Computed values

Cu2Ga2SeS3 [C2, no. 5], (11-1) slab, CuGaSeS-terminated, with Cu beneath, from the bulk band edges; hybrid DFT (HSE06); ionization potential (IP) 5.83 eV
Bi2B8O15 (bismuth octaborate) [P-1, no. 2], (001) slab, O-terminated, with BiB2O2 beneath, from the bulk band edges; DFT (r2SCAN); ionization potential (IP) 5.23 eV
C3H6N7NaO2 [C2/c], (11-2) surface, ending in H (out of Na2H6) over H2O (out of CH2NO2), N (out of HN2), N, C (out of CN2), CN, 2 N (out of CN2), HN (out of HN2), CHNO2 (out of CH2NO2) and Na2H6, from the bulk band edges; r2SCAN+rVV10; ionization potential (IP) 6.81 eV
VF5 (vanadium pentafluoride) [Pnma, no. 62], (001) slab, F-terminated, with F and 2 F beneath, from the bulk band edges; r2SCAN+rVV10; ionization potential (IP) 10.58 eV